DFT results

cubic Y$_3$ScO$_6$ (Ia-3), pair: Sc Y by PET-MAD, in a cluster expansion on structures that the potential relaxed and DFT didn't => ordering energy by a learned potential's cluster expansion 2 meV per atom